Computed values

Crystal	Symmetry	System	experiment	Theory	Remark	Result
Ga2Si4O11	P-1	-	-	MACE-MPA-0+D3(BJ) (machine-learned potential)	without LO-TO splitting	ω_max(Γ) 1073 1/cm
WFe₃Si₂	No. 123	-	-	r2SCAN+rVV10	-	mean density of states in a window of roughly ±0.2 eV centred on E_F 0.404 states/eV per atom
TiSeHBr	No. 160	in the unit cell of HfSeHBr	-	rev-vdW-DF2	-	K_0 23 GPa
GeSn₄S₇Se₃	No. 156	-	-	GW (G0W0 from HSE06)	-	calculated band gap 1.1 eV
Co₃NP	No. 63	-	-	DFT-PBEsol	-	mean density of states in a window of roughly ±0.2 eV centred on E_F 0.307 states/eV per atom; Hill-averaged shear modulus G_H 106.0 GPa; aggregate Young's modulus Y (VRH) 282.3 GPa; Poisson's ratio (Hill) 0.332; polycrystalline longitudinal sound velocity 7.300 km/s; transverse wave speed c_T in a polycrystalline solid 3.664 km/s
La₂Se₂HF	No. 187	-	-	PET-MAD-S 1.6+D3(BJ) (machine-learned potential)	-	heat of formation -2.6 eV atom⁻¹
UAg₂	No. 63	-	-	DFT-PBEsol	-	volume per atom 21 Å^3/atom
C1b NiMnSb	-	-	band gap = 0 eV (C1_b half-Heusler, metallic, no gap)	WC	-	calculated band gap 0.0 eV